Simulation summary

Crystal; Symmetry; Case; Method; Remark; Change in rigid work of separation per Mg atom relative to the pure crystal [eV]; σ_max of the rigid traction–separation curve (estimated at the r²SCAN peak position) [GPa]; Peak traction change Δσ_max/σ_max,0 relative to the pure crystal (estimated at the r²SCAN peak opening) [%]
Mo; Im-3m; cleavage through a sheet of Mg on Mo sites in the (100) plane, 2.52 Mg per nm² or 1 per 4 primitive cells of the plane, neutral cell, cut between atomic planes 1.58 Å apart; PBEsol on rescaled r2SCAN geometries; "not checked against measurements; may be of another magnetic state"; -2.29; 37.8; -10.4